Simulation summary

[hybrid DFT (HSE06)] (100)-oriented RuHf₂Ge₂ surface (P4/mbm), 9.6 Å thick layer (remark: doubtful: it includes the strain energy of another functional's geometry): E_surf = 2.14 J/m2
[r2SCAN+D3(BJ)] ordered SnSe₁.₅Te₀.₅ (Pm), two-dimensional crystal, layer count 2: energy of cleavage = 0.31 J/m2